Simulation summary

Task: estimate the DFT-HSE06 result for Pd replacing Ga in wurtzite gallium mononitride (P6<sub>3</sub>mc) (charge 0, spin 3/2, about C3v symmetry, nucleus: Ga with 4 N at 1.95 to 1.96 Å, 5.18 Å from the atom with the most spin).
Answer: quadrupole coupling eQVzz/h of ⁶⁹Ga 3.45 MHz, field-gradient asymmetry η 0.00, net spin on the atom (in its Voronoi cell) 0.000 electrons and net p spin on the atom (in its PAW sphere) -0.001 electrons